Computed values

PBEsol gives the band of the Hf-O stretch of OH bonded to Hf (the highest in wavenumber of 3 such; one mode per cell) at the reacting site before the step Hf-O-H* + AlMe3 → Hf-O-AlMe2* + CH4 (earlier: HfCl4 binds at O-H and loses Cl as HCl, then H2O replaces the grafted group's Cl with OH, releasing HCl (three times)) on hydroxylated α-cristobalite SiO2(101) (single silanols, 4.9 OH/nm²) (in-plane cell area of 1.6 nm²) an avg. bond length (stretching bonds) of 1.915 Å.
rev-vdW-DF2 gives the band of the C-H stretch of CH bonded to two C and Hf (5 modes per cell) at the reacting site after the step HfCp(NMe2)3 → Hf(C5H5)(NMe2)2* + NMe2* on p(2×2) buckled-dimer reconstruction of clean Si(100) (in-plane cell area of 1.2 nm²) (remark: the product may have lower forms) an avg. bond length (stretching bonds) of 1.091 Å.